Formula; System; Method; Remark; Result
OH-terminated α-cristobalite SiO₂(101) with 4.9 single Si-OH groups per nm²; band of the torsion of OH bonded to Si (one mode per cell) at the reacting site before the step O-HfCl3* + N2H4 → O-HfCl2(NHNH2)* + HCl (earlier: HfCl4 binds at O-H and loses Cl as HCl), simulation cell of 1.6 nm²; DFT-PBEsol; "not checked against measurements; rough, from few k-points"; integrated IR absorption intensity per cell, summed over both in-plane polarisations 110 km/mol
Si(110), with one H on each top Si atom; band of the Si-H stretch of SiH bonded to three Si (12 modes per cell), 1.3 nm² cell; DFT-PBEsol; not checked against measurements; IR intensity per cell with the field normal to the surface 93 km/mol